Within DFT-r2SCAN, interfacial P in the Mo(110)/Si$_3$N$_4$(0001) coincidence interface (beta polymorph of Si$_3$N$_4$) (solute at an Mo site, 1.1 Å from the interface plane, 1.05 nm² of interface per solute atom, matching 15:2 surface unit cells, rotated 19.5°, Si$_3$N$_4$ at 3.6% and 1.5% strain) (remark: not checked against measurements; an idealized interface, with no sites tried inside the Si3N4) is found to have a segregation energy from a substitutional site in bulk Mo (negative if bound) of -1.11 eV.
Within optB88-vdW//rev-vdW-DF2, the reaction CCHCHCCHO* + O* → CCHCHCCO* + OH* on the Rh(211) surface (remark: the same calculation in rev-vdW-DF2 missed its lab check) is found to have an activation barrier from the separately adsorbed reactants of 1.53 eV.